formula & space group & case & theory & remark & result \\
\hline
PdNiSi & No. 131 & - & r2SCAN meta-GGA & - & ρλ product along [001] 6.624 10⁻¹⁶ Ω m² \\
BaZn3 & No. 123 & - & r2SCAN meta-GGA & - & ρλ product along [001] 23.74 10⁻¹⁶ Ω m² \\
Y2AuCu3 & No. 99 & - & DFT (PBEsol) & - & ρλ product along [001] 25.38 10⁻¹⁶ Ω m² \\
AgCu3Ga2 & No. 156 & in the AgCu3Al2 lattice & r2SCAN meta-GGA & - & ρλ product along [001] 9.938 10⁻¹⁶ Ω m² \\
SrCdZnSi2 & No. 119 & - & DFT (PBEsol) & - & ρλ product along [001] 36.66 10⁻¹⁶ Ω m² \\
BaCuGe & P63/mmc & - & r2SCAN meta-GGA & - & ρλ product along [001] 41.29 10⁻¹⁶ Ω m² \\
BaZn3Si & No. 107 & - & r2SCAN meta-GGA & - & ρλ product along [001] 17.94 10⁻¹⁶ Ω m² \\
Cu4BP & P4/mmm & on the lattice of Ni4BP & DFT (PBEsol) & - & ρλ product along [001] 6.587 10⁻¹⁶ Ω m² \\
Sr2Cu & No. 139 & - & DFT (PBEsol) & - & ρλ product along [001] 15.10 10⁻¹⁶ Ω m²; ν (Hill average) 0.262; v_L (polycrystal) 3.068 km s⁻¹; S-wave velocity of the polycrystalline material 1.742 km s⁻¹; Debye temperature (elastic) 179.5 K \\
TaW2Ti2 & No. 139 & - & r2SCAN meta-GGA & - & ρλ product along [001] 12.47 10⁻¹⁶ Ω m² \\
TiZn2Sb & P4/mmm & - & DFT (PBEsol) & - & ρλ product along [001] 9.550 10⁻¹⁶ Ω m² \\
YScZn2 & P4/mmm & - & r2SCAN+D3(BJ) & doubtful & ρλ product along [001] 22.84 10⁻¹⁶ Ω m² \\